Simulation summary

compound, space group, case, functional, remark, result
Cl diffusion along the Σ17 (410)[001] symmetric tilt grain boundary in fcc Cu, -, -, r2SCAN meta-GGA, this method missed its lab check; may depend on the cell's width, "diffusion activation energy along [001], including any defect formation 1.24 eV; activation energy difference relative to bulk diffusion, along the easiest direction -0.20 eV; Qgb − Qv + E_seg (minimum over directions, E_seg < 0 for segregation) -1.82 eV"
Si dangling bond with mixed Ge/O/Si backbonding near the interface of a HfO2/SiO2 stack on Si0.75Ge0.25(001) pseudomorphic to Si, -, "0.6 Å into the Si0.75Ge0.25 from interface 1, the upper (001) face of Si0.75Ge0.25 against SiO2, total charge 0, reaction: Si-H + H2S → Si-SH + H2", r2SCAN meta-GGA, one path at one site in one model; an end point may not be fully relaxed; not checked against measurements, transition-state energy relative to the isolated neutral passivated site and gas-phase H2S 2.50 eV
AlTiN2, "I4_1/amd, No. 141", diffusion of interstitial He, RPBE on rescaled r2SCAN geometries, not checked against measurements, "Em (3D diffusion, without ZPE) 0.31 eV; energy barrier to diffusion in 3D with zero-point vibrational energy from r2SCAN 0.29 eV"
bcc W Σ3 (112)[1-10] symmetric tilt grain boundary containing S solute, -, "W substitutional site, 1.4 Å off the boundary plane, 1 solute/0.74 nm²", r2SCAN meta-GGA, this method missed its lab check, impurity segregation energy with respect to the substitutional position in bulk W (negative = attractive) -0.74 eV
As vacancy in the interfacial region of pseudomorphic In0.5Al0.5As on In0.5Ga0.5As(001), -, "In0.5Al0.5As side of interface 1, d = 5.1 Å, NN = 2 Al + 2 In", HSE06 hybrid DFT, one site in one model; one charge is only metastable; this method missed its lab check; includes rebonding, configuration coordinate displacement ΔQ for the +1/-1 transition 14.6 amu^½ Å
"freestanding (101)-oriented HfO2 thin film 4 cation layers thick, cut from the ferroelectric orthorhombic Pca2_1 phase", -, "polar axis [001], adsorbed species: OH⁻ (positive face) and H⁺ (negative face), 1 each per 36 Å²", one-shot HSE06 on r2SCAN+rVV10 orbitals and geometries, not checked against measurements; the bare film is only metastable, E_ads per charge pair put on the faces of the bare film by taking up H2O (negative if favourable) -2.599 eV
β-ZrF4(100) with one added ZrF4 unit, -, "reaction Zr(NH2)* + 3 F* → ZrF3(NH2)(g) at the added Zr atom (originally bonded to 6 F), periodic surface cell, 1.54 nm² in area", HSE06-D3(BJ)//r2SCAN+rVV10, not checked against measurements, energy to desorb the etch product 2.17 eV
isolated Au adatom on monolayer WS2 under 1.5% biaxial tensile strain, -, -, DFT (PBEsol), the same calculation in r2SCAN+rVV10 missed its lab check on barriers, "Ed (hopping, easiest direction) 0.009 eV"